Computed values

HSE06 hybrid DFT predicts that Zn3MoN4 in Pmm2 has a theoretical bandgap energy of 1.35 eV. HSEsol predicts that Y7In8VTe16 in #166 has a theoretical bandgap energy of 0.00 eV. r2SCAN+U predicts that NaGdTiO4 in #57 has a theoretical bandgap energy of 3.22 eV. HSE06 hybrid DFT gives CuNb8Mo3O30(O2) in #1 a theoretical bandgap energy of 1.62 eV. HSE06 hybrid DFT gives KLaSiO4 in #62 a theoretical bandgap energy of 5.44 eV. HSE06 hybrid DFT predicts that K16Na16ZrO3(TeO3)15 in #143 has a theoretical bandgap energy of 4.18 eV. r2SCAN+U gives Cu3VO6 in Cmc21 a theoretical bandgap energy of 1.04 eV. DD-r2SCANH with spin-orbit coupling gives ordered Sr0.5Ca1.5LaSbO6 in #1 a theoretical bandgap energy of 7.08 eV. HSE06 hybrid DFT gives MnHg8As7P8 in Cm a theoretical bandgap energy of 0.00 eV. HSE06 hybrid DFT predicts that Au3SbSe2S2 in #5 has a theoretical bandgap energy of 1.24 eV. r2SCAN meta-GGA predicts that DyIrSi in #62 (remark: 4f levels left out) has a theoretical bandgap energy of 0.00 eV. r2SCAN meta-GGA predicts that KCaBr3 in Pnma has a theoretical bandgap energy of 5.43 eV.